Within DD-PBE0 on HSE06 geometries, interstitial Pt in wurtzite GaN (P63mc) (charge +3, spin 1/2, about C1 symmetry, nucleus: Ga with 4 N at 1.82 to 2.22 Å, 1 Pt at 2.40 Å and 2 Ga at 2.63 to 2.73 Å, 2.4 Å from the atom with the most spin) (remark: this charge is never the stable one; the isotropic part lacks core polarization) is found to have an isotropic hyperfine parameter a(⁶⁹Ga) of -64.9 MHz and a b(⁶⁹Ga) (axial hf term, A∥ = a + 2b) of 3.90 MHz.
Within r²SCAN on HSE06 geometries, a complex of substitutional Ca on the Ga site and the O vacancy in monoclinic Ga2O3 (charge 0, spin 1/2, on the O site with 3 Ga at a mean 1.91 Å and the Ga site with 6 O at a mean 2.00 Å, about C1 symmetry, nucleus: Ga with 3 O at 1.83 to 1.86 Å, with the most spin) (remark: this charge is never the stable one; the isotropic part lacks core polarization; in a test radical the isotropic part was over 25% off the all-electron value) is found to have an isotropic hyperfine parameter a(⁶⁹Ga) of 2257 MHz and a b(⁶⁹Ga) (axial hf term, A∥ = a + 2b) of 80.1 MHz.
Within r²SCAN on HSE06 geometries, Ga on Al's site next to Li on Al's site in wurtzite AlN (P63mc) (charge -1, spin 1/2, about Cs symmetry, nucleus: Ga with 4 N at 1.92 to 1.97 Å, part of the defect, 1.93 Å from the atom with the most spin) (remark: the isotropic part lacks core polarization; in a test radical the isotropic part was over 25% off the all-electron value) is found to have an isotropic hyperfine parameter a(⁶⁹Ga) of -88.7 MHz and a b(⁶⁹Ga) (axial hf term, A∥ = a + 2b) of -0.47 MHz.
Within PBEsol on HSE06 geometries, a complex of substitutional Ga on the In site and the O self-interstitial in bixbyite In2O3 (charge +1, spin 1/2, on the In site with 6 O at a mean 2.19 Å, about C1 symmetry, nucleus: Ga with 6 O at 1.90 to 2.21 Å, part of the defect, 2.01 Å from the atom with the most spin) (remark: the isotropic part lacks core polarization) is found to have an isotropic hyperfine parameter a(⁶⁹Ga) of -37.9 MHz and a b(⁶⁹Ga) (axial hf term, A∥ = a + 2b) of -0.70 MHz.
A complex of substitutional B on the Ga site and the As vacancy in cubic GaAs (charge 0, spin 1/2, about Cs symmetry, nucleus: Ga with 4 As at 2.45 to 2.49 Å, 3.92 Å from the atom with the most spin, mean of 2 alike) was studied in r²SCAN on HSE06 geometries (remark: this charge is never the stable one; the isotropic part lacks core polarization; in a test radical the isotropic part was over 25% off the all-electron value), where its isotropic hyperfine parameter a(⁶⁹Ga) equals 52.7 MHz and its b(⁶⁹Ga) (axial hf term, A∥ = a + 2b) equals 1.39 MHz.
Hf on In's site next to Zn on Ga's site in InGaZnO4 (P2/m) (Ga and Zn ordered in rows, charge +1, spin 1/2, on the In site with 6 O at a mean 2.19 Å, about Cs symmetry, nucleus: Ga with 5 O at 1.88 to 1.99 Å, 1.94 Å from the atom with the most spin) was studied in hybrid DFT (HSE06) (remark: the isotropic part lacks core polarization), where its isotropic hyperfine parameter a(⁶⁹Ga) equals -67.4 MHz and its b(⁶⁹Ga) (axial hf term, A∥ = a + 2b) equals 1.10 MHz.